First-principles data

Task: estimate the PBE result for tetragonal AlNiPdMn(110) surface (P4mm, no. 99) (6.3 Å film).
Answer: net magnetic moment 1.04 μB per atom

Q: What does PBE give for MnFeCo2 (Imm2)?
A: The net magnetic moment is 2.20 μB per atom.

Q: What does r²SCAN give for HfVS4 (C2/m)?
A: The net magnetic moment is 0.17 μB per atom.

Q: What does PBE+D3(BJ) give for VSnSe4 (P2/m)?
A: The net magnetic moment is 0.13 μB per atom.

Task: estimate the r²SCAN result for a (100) slab of CuNiCo (about 12 Å thick ({0001} on the underlying hexagonal axes), with Ir for the outermost Co).
Answer: net magnetic moment 0.52 μB per atom

Q: What does MS2 give for monoclinic Sn2VS2Se4 (C2/m, no. 12)?
A: The net magnetic moment is 0.14 μB per atom.

Q: What does PBE give for an ultrathin sheet of MnCdBr4?
A: The net magnetic moment is 0.83 μB per atom.

Q: What does LDA give for a (10-10) film of Ta2C (about 8 Å thick, with V for the outermost Ta)?
A: The net magnetic moment is 0.26 μB per atom.

Task: estimate the PBE result for L10 GaMn(110) surface (7.6 Å film).
Answer: net magnetic moment 1.30 μB per atom

Q: What does PBEsol give for a (0001) film of CoNi2 (about 12 Å thick ({111} on the underlying cubic axes))?
A: The net magnetic moment is 1.01 μB per atom.

Task: estimate the vdW-DF result for tetragonal NiCo2Fe3(110) surface (P4/mmm, no. 123) (8.0 Å film).
Answer: net magnetic moment 2.07 μB per atom

Q: What does r2SCAN+rVV10 give for orthorhombic CoAs(010) surface (Pnma, no. 62) (7.0 Å film)?
A: The net magnetic moment is 0.24 μB per atom.